Simulation summary

Crystal  Case  Functional  Remark  E_seg^FS (substitutional site in bulk Rh → most stable site on either fracture surface, negative = bound) [eV]
Ta segregated at the Σ3 (112)[1-10] symmetric tilt grain boundary in fcc Rh  A = 0.71 nm² per solute  DFT-r2SCAN  not checked against measurements  -0.28